{"compound": "AlSb", "space_group": "F-43m", "system": "interstitial Mg", "method": "HSE06 hybrid DFT", "remark": "the guest may have taken a host atom's site", "nearest-neighbour Mg–Sb distance, charge state 0 [Å]": 2.64}